Computed values

defect chalcopyrite Ga2Se4Zn (space group I-4), pair of Ga_Zn and Zn_Ga antisite defects, charge: 0 | r²SCAN | formation energy of a pair of neighbouring anti-site defects 0.33 eV
ordered In0.875Al0.125P (space group F-43m), pair of Al_In and In_Al antisite defects, charge: 0 | r2SCAN+rVV10 | formation energy of a pair of neighbouring anti-site defects -0.23 eV
TaW3 (space group Immm), Ta and W on each other's sites, charge: 0 | r²SCAN | formation energy of a pair of neighbouring anti-site defects 0.06 eV
sapphire (Al2O3), pair of Al_O and O_Al antisite defects, charge: 0 | r²SCAN (remark: ends as another defect, in which an exchanged atom lies far from the site that it was given) | formation energy of a pair of neighbouring anti-site defects 16.73 eV